Computed values

formula & space group & system & theory & remark & result \\
\hline
rutile TiO₂ with 1 Ti replaced by Al and 1 O by F in a supercell of 16 formula units & - & lowest-energy configuration found, relaxed to zero stress, space group Cm, parent rutile axes with a ≤ b & r2SCAN+rVV10 & not checked against measurements; the cell is polar, so this may be a frozen ferroelectric's response; undoped rutile TiO2 comes out much too soft; includes local shifts around the defects & ionic dipole moment per unit volume from formal charges 4.1 μC cm⁻² \\
fragmentation of a free BCl molecule into atomic boron and the Cl⁻ anion upon electron capture & - & - & CCSD(T)//ωB97X-D3(BJ) & not checked against measurements & reaction threshold energy from thermochemistry at 0 K 1.68 eV \\
clean copper (111) surface & - & HfCl4 adsorbed on a full inhibitor layer of diethyl sulfide (bound by Et2S → C4H9S* + ½ H2; 2.7 per nm²), in-plane cell area 1.48 nm² & optB88-vdW//r2SCAN+rVV10 & not checked against measurements; the inhibitors move aside, over an unknown barrier & molecular adsorption energy (negative if bound) -0.84 eV \\
intermediate in the aqueous cleavage of the Si-N bond of Si(OH)3-NH2 (a cluster model of silicon nitride) by water & - & 1 further explicit water, in pure water, associative path; at this point: adduct & B3LYP-D4/C-PCM & - & r(Si–N_leaving) 1.980 Å \\
low quartz (silica) & - & germanium at the silicon position complexed with magnesium at the silicon position (Ge_Si–Mg_Si), defect charge of -2 & r2SCAN & such values missed their lab check & initial-state O 1s core-level binding energy shift relative to the pristine crystal for an atom 0.9 Å from the defect center -3.36 eV; initial-state O 1s core-level binding-energy shift relative to the perfect crystal (single atom 2.4 Å from the defect center, lower value of the 2 inequivalent sites at that distance) -3.92 eV; O 1s BE(defective) − BE(pristine), initial state only, single atom, higher-valued of 2 kinds of site at 2.4 Å from the defect centre -1.68 eV; initial-state O 1s core-level binding-energy shift relative to the perfect crystal (single atom 2.8 Å from the defect center, lower value of the 2 inequivalent sites at that distance) -3.95 eV; O 1s BE(defective) − BE(pristine), initial state only, single atom, higher-valued of 2 kinds of site at 2.8 Å from the defect centre -1.64 eV; initial-state O 1s core-level binding-energy shift relative to the perfect crystal (single atom 3.1 Å from the defect center, lower value of the 2 inequivalent sites at that distance) -3.91 eV \\
fluorinated β-phase Ga₂O₃(010) with 11.6 F per square nanometre & - & reaction Ga* + 3 F* + C2H6(g) → Ga vacancy + GaF2(C2H5)(g) + HF(g) at a top Ga atom (originally bonded to 3 F and 2 O), 1.37 nm² slab cell & HSE06-D3(BJ)//r2SCAN+rVV10 & r2SCAN+rVV10 missed its lab check on which materials etch; the surface is metastable, as it has a lower form & overall reaction energy per removed atom 4.85 eV \\
Si₄₀O₄₀N₁₈C₁₀H₁₄ model of amorphous SiOCN with 11 at.% hydrogen & - & one HCl molecule, most stable site in a single supercell, center 2.78 Å from the nearest unperturbed host atom, shortest guest–host distance d(H–O) = 1.80 Å & PBE0-D3(BJ) on r2SCAN+rVV10 geometries & not checked against measurements; the glass is a bond-switching model; for the intact gas, which may also react with the glass & solution energy (relative to the free gas, negative if bound) -0.50 eV \\
capture of a free electron by vapor-phase Mo(CO)₂(PH₃) with dissociation to Mo(CO)₂⁻ + PH₃ & - & - & CCSD(T)//ωB97X-D3(BJ) & not checked against measurements; some of this molecule's thresholds have a large triples correction & reaction threshold energy from thermochemistry at 0 K 0.52 eV \\
Ge–Ge oxidation in GeHF₂–GeH₃ (Ge cluster model) by CH3CO3H(aq) & - & with 3 extra water molecules treated explicitly, 1 mol L⁻¹ etchant, oxidation via a multistep mechanism & PBE0-D3(BJ)/SMD//B3LYP-D4 & this method missed its lab check; in ωB97M-V/SMD it lies below a neighboring minimum, so is no barrier from that side & Gibbs free energy of the first transition state (Ge-O bond formation and H transfer) relative to the separated reactants at 25 °C 29.2 kJ/mol \\
CaSn₃ & Pm-3m & r2SCAN-relaxed structure & r2SCAN+SOC + Boltzmann transport with a constant relaxation time & the same calculation in r2SCAN missed its lab check on Hall coefficients for a constant mean free path; the lattice has imaginary phonons at 295 K in one or more functionals & ordinary Hall effect (OHE) coefficient at 295 K (weak field, negative for electrons) 3.51 ×10⁻¹⁰ m³/C \\
V_O in amorphous In-Ga-Zn-O (In:Ga:Zn = 2:3:1 at. ratio) & - & independent structural model 7 with 174 atoms & DD-PBE0 & a learned potential made the glass; not checked against measurements; a lower path may be missing & long-range diffusion barrier relative to the most stable site, q = +2 1.69 eV \\
the reaction CHCHC(CHC)CHC* + O* → CCHC(CHC)CHC* + OH* on Co(0001) & - & - & harmonic transition-state theory on rev-vdW-DF2 & this method missed its lab check on barriers & common logarithm of the rate constant of the forward reaction in s⁻¹ per site, at 200 °C and unit coverages 1.0; common logarithm of the rate constant of the forward reaction in s⁻¹ per site, at 300 °C and unit coverages 3.1; common logarithm of the rate constant of the forward reaction in s⁻¹ per site, at 400 °C and unit coverages 4.7; log10 of the reverse rate constant in s⁻¹ at 300 °C, per site at unit coverages 5.7 \\
chlorinated monoclinic HfO2(-111), with 2.3 terminal Cl and 6.9 bridging Cl per nm² & - & one impact of a neutral 25 eV Ar atom, incident along the normal, aimed at a point 0.1 Å from the highest atom, which is Cl, on a line that passes 0.07 Å from Cl 2.1 Å above the top and 0.70 Å from Hf 0.2 Å below the top, slab at 0 K, at the moment of the greatest force on the projectile & RPBE on r2SCAN geometries & not checked against measurements; one trajectory, not a mean & potential energy change ΔE_pot from the resting slab and far-off projectile 12.92 eV \\
aqueous [Bi(C6H5O7)(H2O)4] & - & distorted capped trigonal prismatic, singlet, ligand bound by 1 alcohol O and 2 carboxyl O, protonated at carboxyl O; ligand, in any protonation state: citrate & ωB97M-V/SMD//B3LYP-D4 with no outer waters & - & Wiberg bond order from Bi to the ligand's alcohol O 0.53; ligand carboxyl O–Bi Wiberg bond order 0.37; min. Bi–O(aqua) Wiberg bond order (WBO) 0.15; largest Bi–O(water) Wiberg bond index 0.18 \\
amorphous In-Zn oxide (In:Zn = 1:1) & - & In atom (bonded to 5 O at 2.04 to 2.34 Å), defect-free, quenched sample 3 & r2SCAN with semicore states & such values missed their lab check, which had only other elements; a learned potential made the glass & nuclear quadrupole interaction constant C_Q(¹¹⁵In) -307 MHz \\
atomic H adsorbed on Al-terminated θ-CuAl2(001) precovered with 10.9 O per nm² & - & slab cell with a surface area of 1.46 nm² & rev-vdW-DF2 & the surface itself rearranges; the layer has a lower arrangement that the search missed; may include a further rebuilding of the surface & net QTAIM charge on the adsorbate -0.52 e; adsorption-induced work function shift Δφ -0.10 eV; highest unscaled harmonic adsorbate frequency ω_max 1660 1/cm \\
gas-phase reaction SiCl(CH3)3 + cyclo[OSiH2OSiH2OSiH2] → Si(CH3)3(OSiH2OSiH2OSiH2Cl) & - & second reactant: a molecular model of a siloxane ring of three Si; surface modeled: silica & ωB97X-D3(BJ) & - & Hirshfeld charge on the less positive Si at the reaction site in the product 0.43 e; Hirshfeld charge on the more positive Si at the reaction site in the product 0.45 e \\
α-alumina & R-3c & fluorine at the oxygen position complexed with hydrogen in an interstitial position (F_O–Hᵢ), charge +1, spin 1/2, about C1 symmetry, nucleus: O with 4 Al at 1.86 to 1.98 Å and 1 H at 2.05 Å, 2.05 Å from the atom with the most spin & HSE06 & this charge is never the stable one & isotropic ¹⁷O hyperfine constant A_iso -28.7 MHz; ¹⁷O anisotropic hfi parameter (A∥ − a)/2 -7.67 MHz; C_Q(¹⁷O) 2.22 MHz; quadrupole asymmetry parameter 0.54; Voronoi spin population of the atom 0.041 electrons; spin-up minus spin-down s occupation in the atom's PAW sphere 0.003 electrons \\
bare Si(100) p(2×2) surface with tilted dimers & - & O atom (bonded to C; O-C 1.15 Å; one of 2 alike) of intact adsorbed Co(CO)3(NO), θ = 0.85 nm⁻² & PBEsol ΔSCF on r2SCAN+rVV10 geometries & not checked against measurements; less sure, as electrons probably drifted into a level that the hole pulls down & O 1s core-level shift with respect to C-bound O in gaseous Co(CO)₃(NO) -2.31 eV \\
adsorbate-free Ru(0001) & - & surface Ru atom (bonded to 9 Ru, and to Cl of the adsorbate; level with the adsorbate-free surface's top heavy atom; one of 5 alike) beside reacted SiMeCl3 (split into CH3Cl2Si (on Ru) and Cl (on Ru)), θ = 0.99 nm⁻² & r2SCAN ΔSCF on r2SCAN+rVV10 geometries & its lab check passed, but had no case like this; other products may be lower & E_B(Ru 3d5/2) (E_F = 0, calibrated to one experimental line) 279.74 eV; XPS chemical shift of Ru 3d5/2 from the substrate component -0.25 eV; initial-state Ru 3d5/2 chemical shift referenced to the substrate signal -0.20 eV; final-state relaxation term in BE(Ru 3d5/2) − BE(substrate Ru 3d5/2) -0.05 eV \\
reaction of adsorbed H₂ with adsorbed Br to give adsorbed HBr and adsorbed H on the (100) surface of TiN terminated by both N and Ti & - & - & harmonic transition-state theory on rev-vdW-DF2 & this method missed its lab check on barriers; freeing the products takes more than this barrier; a reactant or product has no intact minimum & common logarithm of the rate constant of the forward reaction in s⁻¹ per site, at 200 °C and unit coverages -7.0; common logarithm of the rate constant of the forward reaction in s⁻¹ per site, at 300 °C and unit coverages -3.6; common logarithm of the rate constant of the forward reaction in s⁻¹ per site, at 400 °C and unit coverages -1.3 \\
amorphous InGaZnO4 of low density (5.53 g/cm³) & - & H atom (neighbours Ga at 1.55 Å (which has 3 O); nearest O at 2.68 and 2.81 Å) at an O vacancy holding one H (charge +1; as H on metal; the missing O was bonded to 3 In and 1 Ga; nearest metals Ga at 1.9 Å, In at 2.5 Å, In at 2.5 Å, In at 2.6 Å and Ga at 3.3 Å) & r2SCAN & such values missed their lab check, which had only other elements; a learned potential made the glass & ²H quadrupole coupling constant C_Q 0.083 MHz; η (EFG) 0.06 \\
Sc substituting for Al at the Σ5 (210)[001] symmetric tilt grain boundary in L12 Al3Sc & - & 2.68 solute atoms per nm² & PBEsol + Landauer transport & the same calculation in r2SCAN missed its lab check on pure metals' clean boundaries; may not be converged & increase in resistance-area product over the clean boundary 0.52 fΩ m²; area-normalized resistance 2.00 fΩ m²; mean electron reflection probability 53.6 %; specific Landauer conductance (per unit area) 0.2684 ×10¹⁵ S/m² \\
Al(Me-amd)(CH₃)₂ adsorbed on Al/Co-terminated CoAl(110) & - & Me-amd: N,N'-dimethylacetamidinate & rev-vdW-DF2 & a bond is so stretched that an adsorbate may be little more than its pieces & d(C–H) in the adsorbate 1.20 Å; longest Al-N bond length in the adsorbate 2.06 Å; longest C-N bond length in the adsorbate 1.47 Å; r(C–C) within the adsorbate 1.49 Å \\